DFT results

Ce3Co8P6 (Amm2) / r²SCAN / E_form: -0.86 eV atom⁻¹
Na2OsTaO6 (C2/m) / r²SCAN / maximum atomic magnetic moment μ_max: 1.21 Bohr magnetons / μ_0M: 0.00 T / magnitude of the spin polarization at the Fermi level: 0.0 % / min(E_non-FM) − E_FM: -175.7 meV per magnetic atom
TlHgF2 (P4/nmm) / HSE / theoretical E_gap: 2.43 eV
monoclinic Li2AlRhO4 (#8), NM calculation / r2SCAN+U / E_form: -2.20 eV atom⁻¹